## reaction Ru(cod)* + O* → Ru* + cyclo[CH(O)CH2CH2CHCHCH2CH2CH]* on Ru(0001), cod: 1,5-cyclooctadiene
rev-vdW-DF2 results
remark: this method puts whole depositions too far uphill
reaction energy for separately adsorbed reactants and products: 0.87 eV

## the aqueous oxidation of the In-P bond of In(OH)2(H2O)-PH2 (a cluster model of InP) by H2O2, 3 further explicit waters, etchant at 1 mol/L, multistep oxidation
PBE0-D3(BJ)/SMD//B3LYP-D4 results
remark: this method missed its lab check; the metal has fewer neighbors than in many solids, so may react far more easily than its film; the metal may hold too few waters; ωB97M-V's barriers on metals are below measured ones
Gibbs free energy barrier at 25 °C (largest rise from the reactants or any preceding minimum): 109.5 kJ mol⁻¹
log10 of the Eyring rate constant per bond (s⁻¹) at 25 °C and 1 M etchant: -6.4

## gas-phase dissociative ionization e⁻ + BCl(NEt2) → B(NEt2)⁺ + Cl + 2 e⁻
B2GP-PLYP-D3(BJ)//ωB97X-D3(BJ) results
remark: not checked against measurements
0 K thermochemical threshold energy: 11.66 eV

## wurtzite AlN with 16.7% Gd on the cation sublattice, (0001) film, +1% biaxial strain, one Al$_{40}$Gd$_{8}$N$_{48}$ SQS, single-domain
DFT-PBEsol results
remark: the same calculation in r2SCAN+rVV10 missed its lab check
clamped-film piezoelectric coefficient d$_{33}$,f along the film normal: 7.41 pm/V

## Ge(100)-(2×1), with one H on each dimer atom, reaction Ge-H* + SiH3(NiPr2) → Ge-SiH3* + HNiPr2 (ligand exchange on a hydrogen-ended surface), 1.28 nm² cell
r2SCAN+rVV10 results
remark: not checked against measurements
precursor-state adsorption energy before reaction (negative = bound): -0.46 eV
reaction energy ΔE, separated reactants → separated products: -0.15 eV
ΔE$_{rxn}$ from the separated reactants to the adsorbed products, prior to desorption: -0.40 eV
desorption energy of the gaseous product: 0.25 eV

## a-InGaZnO$_{4}$ (cooling rate 270 K/ps), Ga atom (bonded to 5 O; 3.55 Å from the defect) at an O vacancy holding two H (charge +2; as one H on metal and a hydroxyl; the missing O was bonded to 1 In, 1 Ga and 2 Zn; nearest metals Ga at 1.8 Å, In at 2.1 Å, Zn at 2.4 Å, Zn at 2.5 Å and In at 3.5 Å)
HSE06 on r2SCAN geometries results
remark: such values missed their lab check; a learned potential made the glass
C_Q(⁷¹Ga): 11.0 MHz

## aqueous [NbO(HPO4)(OH)2(H2O)]⁻, distorted octahedral, singlet, ligand bound by 2 phosphoryl O, protonated at phosphoryl O; ligand, in any protonation state: phosphate
B3LYP-D4/C-PCM with no outer waters results
length of the O–H bond to the most positive H atom: 0.972 angstrom
ZPE correction: 212.6 kJ mol⁻¹
coordination number of Nb: 6

## wurtzite GaN with 8.33% Sc on the cation sublattice, (0001) film, +1% biaxial strain, one Ga$_{44}$Sc$_{4}$N$_{48}$ SQS, single-domain
DFT-PBEsol results
remark: not checked against measurements
C11: 306 GPa
C12: 118 GPa
C13: 98 GPa
C33: 314 GPa
C44: 87 GPa

## gas-phase reaction Al(OH)2 → Al(OH) + OH
a collision-limit estimate on ωB97M(2)//PBE0-D3(BJ) results
remark: not checked against measurements
upper-limit estimate of log10(k$_{∞}$ / s⁻¹) at T = 200 °C: -18.6
upper-limit estimate of log10(k$_{∞}$ / s⁻¹) at T = 300 °C: -12.4
upper-limit estimate of log10(k$_{∞}$ / s⁻¹) at T = 400 °C: -8.1

## a shorted capacitor of wurtzite ZnO (0001) between Pt(111) electrodes, 8 cation planes thick, fcc Pt strained to fit the film, abrupt single-domain model
RPBE on r2SCAN+rVV10 geometries results
remark: not checked against measurements; carriers spilled into the film in r2SCAN+rVV10, so barriers and fields reflect a pinned band edge, not the interface
E$_{z}$ in the film (+z along the out-of-plane polarization): 3.3 MV/cm

## reaction RuCp2* → Ru(cyclo[CCHCHCHCH])(Cp)* + H* on Al-terminated RuAl(100) precovered with 5.0 C2H5 per nm², in-plane cell area 1.61 nm²
harmonic transition-state theory on r2SCAN+rVV10//rev-vdW-DF2 results
remark: the same calculation in rev-vdW-DF2 missed its lab check on clean surfaces' barriers; may be too fast, as any rise to the separated fragments isn't counted
log10 k$_{fwd}$ (s⁻¹) at 200 °C: -7.5
log10 k$_{fwd}$ (s⁻¹) at 300 °C: -4.1
log10 k$_{fwd}$ (s⁻¹) at 400 °C: -1.7
decadic logarithm of the reactive sticking coefficient at 300 °C in the absence of blocking by the layer: -16.1

## amorphous In-Ga-Zn-O (In:Ga:Zn = 1:3:2), O atom (bonded to 1 In, 1 Ga and 1 Zn; 3.00 Å from the defect) at an O vacancy holding one H (charge +1; as H on metal; the missing O was bonded to 2 Ga and 1 Zn; nearest metals Ga at 2.0 Å, Ga at 2.0 Å, Zn at 2.9 Å, Ga at 3.2 Å and Ga at 3.3 Å)
HSE06 on r2SCAN geometries results
remark: such values missed their lab check; a learned potential made the glass
¹⁷O quadrupole coupling constant (C_Q): 5.22 MHz

## Cl on O's site in a stack of amorphous SiO$_{2}$ between Mo(110) electrodes with 1.8 more O per nm², site coordinated to 2 Mo and 1 Si, 2.0 Å from the electrode's surface plane at interface 1, 8.9×10¹³ cm⁻²
DFT-HSE06 results
remark: one site in one model; the defect moves or rebonds away from this site; includes another atom's leaving its site
defect-to-electrode electron transfer (Bader charge analysis): -0.62
Q$_{Bader}$(Cl): -0.60 e

## amorphous In-Ga-Zn oxide (In:Ga:Zn = 1:1:2), O atom (neighbours Ga at 1.80 Å (which has 4 O), Zn at 1.91 Å (4 O), Zn at 1.95 Å (4 O)), defect-free, quenched sample 4, 1 eV broadening, energy scale calibrated to ZnO's measured peak
r2SCAN with a full core hole results
remark: not checked against measurements; a learned potential made the glass
O K-edge absorption cross section at the 1st of 2 peaks: 1.05 Mb
σ$_{peak}$ (O K-edge, 2nd of 2 peaks): 1.00 Mb

## monoclinic hafnium oxide [P2$_{1}$/c], Sn$_{\mathrm{Hf}}$, spin-polarized, total moment 1 μB at charge state +1 and 0 μB at charge state 0
HSE06 + one-dimensional multiphonon theory results
remark: the host also self-traps holes; from an extrapolated curve; near or past the s-wave limit, so it only shows fast capture; such values missed their lab check badly, and real capture can be far faster
direct NMP hole capture cross section, 300 K, charge state 0: 4.1e-16 cm²
direct NMP hole capture cross section, 150 K, charge state 0: 2.6e-17 cm²
direct NMP hole capture cross section, 450 K, charge state 0: 1.4e-15 cm²
nonradiative hole capture coefficient at 300 K, direct multiphonon emission, for a centre initially in charge state 0: 2.7e-09 cm³/s
E$_{a}$ of the hole-capture cross-section σ$_{p}$(T) around 300 K (initial charge state q = 0): 0.09 eV

## Mo in place of Nb at the 180° domain wall on (11-20) in R3c LiNbO3, the Y wall, charge +1, defect at (0.5, 0.5, 0.5) of the non-polar parent's rhombohedral cell, one defect per 82 Å² of wall
HSE06 on r2SCAN+rVV10 geometries results
remark: not checked against measurements; uncorrected for its images' field, which can attract the wall
binding energy of the defect to the domain wall, positive for attraction: 0.030 eV
abs(E$_{domain}$ 1 − E$_{domain}$ 2) of the defect: 0.002 eV